Computed values

compound, space group, case, theory, mh* in the lightest direction (HSE06) [m0], mh* in the heaviest direction (HSE06) [m0], HSE06 density-of-states hole mass mdh [m0], assured valence-band density of states effective mass at the HSE06 level [m0], p-type Fermi surface complexity factor calculated with the HSE06 hybrid functional, assured valence-band Fermi surface complexity factor Nv*K* from HSE06
orthorhombic strontium stannate, No. 62, carriers: holes, HSE06, 1.89, 2.22, 3.61, 2.49, 2.4, 1.6